HSE06 hybrid DFT gives Sr on La's site in rhombohedral LaAlO3 (space group R-3c) (net spin 1 μB at charge 0 and 0 μB at charge -1) (remark: from an extrapolated curve; such barriers missed their lab check, and real ones can be far lower) an E$_b$,p (classical, CC diagram, q = -1 before capture) of 0.11 eV and a Marcus-theory energy barrier to hole capture, initial charge -1 of 0.12 eV. harmonic transition-state theory on rev-vdW-DF2 predicts that the reaction CHOH* → HCO* + H* on Al/Cu-terminated θ-CuAl2(101) (remark: this method missed its lab check on barriers) has a log10(k$_f$/s⁻¹) at 200 °C of 7.9, a log10(k$_f$/s⁻¹) at 300 °C of 8.8 and a log10(k$_f$/s⁻¹) at 400 °C of 9.4. r2SCAN meta-GGA predicts that a Ga atom (with a share of the trapped electrons; neighbours O at 1.88, 1.90 and 1.95 Å; nearest metal In at 2.70 Å; 4.09 Å from the defect) at interstitial H (charge -1; as a hydroxyl; nearest metals Ga at 2.3 Å, Ga at 2.5 Å, In at 2.6 Å, Ga at 2.6 Å and In at 2.9 Å) in amorphous In-Ga-O with In:Ga = 1:1 (remark: not checked against measurements; a learned potential made the glass; metals trap two of the electrons, and in HSE06 such forms are almost never as stable as charge +1; includes a lasting rearrangement of the glass; without the cell's charged background, about 0.2 eV higher per unit of positive charge; with the core hole its sign may differ) has an initial-state chemical shift of the Ga 1s binding energy from its mean in the defect-free film of 0.28 eV and an initial-state Ga 1s core-level shift (CLS) from the same atom's binding energy in the pristine structure of 0.34 eV. RPBE-D3//r2SCAN+rVV10 gives pyridine adsorbed on Ge(100)-(2×1), with one SH and one H on each dimer, and every SH on the same side of the row (coverage 0.78 per nm², intact) (remark: not checked against measurements; at best metastable, as a reacted form is lower in r2SCAN+rVV10) an adsorption energy, negative when adsorption is favourable of -0.56 eV. rev-vdW-DF2//r2SCAN+rVV10 gives the etch step (*NH)(*O)Si(OH)2 + H2O(g) + H2O(g) → (*O)Si(OH)3 + *NH2 + H2O(g) (H2O breaking the Si-N back bond, with a second H2O as the proton's relay; once the site has reacted with 1 H2O) on non-crystalline Si$_2$N$_2$O with functional groups at areal densities of 1.7 nm⁻² (NH$_2$), 3.4 nm⁻² (OH) and 3.4 nm⁻² (NH) (at the Si that starts bonded to O at 1.62, O at 1.63, O at 1.66 and N at 1.71 Å, whose 1.71 Å bond breaks, 1.18 nm² cell) (remark: r2SCAN+rVV10 missed its lab check on barriers; a higher saddle may lie on the way; its edge-sharing tetrahedra may be unusually reactive; one patch of a glass that a learned potential made; one site of one small amorphous model; the surface is metastable, as it has a lower form) a barrier height ΔE‡ above the adsorbed pre-reaction complex of 2.04 eV, an energy of the transition state with respect to the infinitely separated reactants of 0.54 eV, a backward barrier from the surface-bound products of 0.39 eV and an overall energy barrier (largest increase from any state to a subsequent one, including desorption) of 2.24 eV. r2SCAN meta-GGA gives $\mathrm{W_{i}}$ migration in zinc blende SiGe (an ordered alloy, path: the lowest for long-range travel, charge 0) (remark: a change of spin could lower the barrier; a doubtful electronic state; not checked against measurements) a migration energy ΔE$_m$ of 2.27 eV, a migration volume ΔV$_m$ = ∂E$_m$/∂P of 16.0 Å^3, a strain derivative of the migration barrier for biaxial strain in the (001) plane (tensile positive), minimum over orientations of -124 meV/%, a biaxial strain sensitivity of the activation energy for migration, (001) plane, tension positive, signed maximum over orientations of -84 meV/%, a min. dE_m/dε over orientations (uniaxial stress ∥ [110], tensile ε > 0) of -81 meV/% and a maximum strain derivative of the migration barrier over orientations, uniaxial stress along [110] (tensile strain positive) of 0 meV/%. r2SCAN+rVV10//rev-vdW-DF2 gives the decomposition of WOF$_4$* to WF$_4$* + O* over silicon-terminated tetragonal WSi$_2$(112) with preadsorbed hydrogen (7.2 atoms/nm²) (1.24 nm² cell) (remark: the same calculation in rev-vdW-DF2 missed its lab check on clean surfaces' barriers; DFT didn't follow the whole path) an intrinsic activation energy of the surface step, from the adsorbed reactant of 1.03 eV and a TS energy vs. gas-phase reactant of 0.44 eV. r2SCAN+rVV10 predicts that the reaction SiH2Cl2 → SiH2Cl* + Cl* (dissociative adsorption) on bare α-Al2O3(0001) (1.37 nm² cell) (remark: charges from the smooth valence density) has a total atomic charge from Bader analysis of the atoms that came from the gas, at the TS of -0.06 e and a Q$_{Bader}$ (gas-derived atoms, adsorbed products) of -0.04 e.